Simulation summary

With r²SCAN, we obtain for Co6H (space group #12) a density of 8.74 g/cm³ and a states at Fermi level of 0.631 per eV per atom.

Calculations on CsGeIBr2 (space group #123) with r2SCAN+rVV10 yield a density of 4.59 g/cm³, an energy above competing phases of 20 meV/atom and a cohesive energy of 2.97 eV/atom.